Task: estimate the DFT (r2SCAN) result for Ni₂ZnSi (Fm-3m).
Answer: real dielectric function ε_1(633 nm) -0.72 and ε″(633 nm) 7.1

Q: What does DFT (r2SCAN) give for La₃RuTl (P6₃/m)?
A: The plasma frequency ω_p is 1.82 eV, the root-mean-square Fermi velocity is 3.10 ×10⁵ m/s, the bulk resistivity × electron mean free path is 51.9 ×10⁻¹⁶ Ω m², the smallest principal plasma frequency is 1.71 eV, the ħω_p (max) is 2.02 eV and the ρλ product along the best axis is 43.0 ×10⁻¹⁶ Ω m².

Q: What does r2SCAN+rVV10 give for Bi₆GeTe₁₀ (R-3m)?
A: The n(Bi 6s) per atom summed over filled states is 2.0, the band center ε_6s − E_VBM of occupied Bi states is -10.90 eV, the n(Bi 6p) per atom summed over filled states is 2.6, the n(Ge 4s) per atom summed over filled states is 1.9, the band center ε_4s − E_VBM of occupied Ge states is -7.17 eV and the n(Ge 4p) per atom summed over filled states is 2.1.

Q: What does DFT (r2SCAN) give for YRu₂Ga₂ (I4/mmm)?
A: The electronic DOS at the Fermi energy is 0.46 per eV per atom.

Task: estimate the DFT (r2SCAN) result for CsPb (I41/acd).
Answer: band-gap shift per unit pressure -180 meV/GPa, theoretical band-gap deformation potential dE_g/d ln V 1.91 eV, theoretical volume deformation potential of the minimum direct band gap 1.91 eV and bulk modulus −V(∂P/∂V) 10.6 GPa

Q: What does DFT (r2SCAN) give for Mg₂CuAu₉ (P4/mmm)?
A: The ΔH_f is -0.27 eV per atom.

Q: What does r2SCAN+U shifted to the HSE06 gap give for Pb₂V₃O₉ (P1)?
A: The real part of the refractive index at 589 nm with the electric field 21° off the a axis is 2.26, the RI at 589 nm (49° from the c axis) is 2.27 and the RI at 589 nm (41° from the c axis) is 2.31.

Q: What does r2SCAN+U give for MnRhIrO₆ (P-31c)?
A: The plasma frequency ω_p is 1.70 eV, the root-mean-square Fermi velocity is 1.90 ×10⁵ m/s, the bulk resistivity × electron mean free path is 34.6 ×10⁻¹⁶ Ω m², the smallest principal plasma frequency is 1.66 eV, the ħω_p (max) is 1.79 eV and the ρλ product along the best axis is 33.2 ×10⁻¹⁶ Ω m².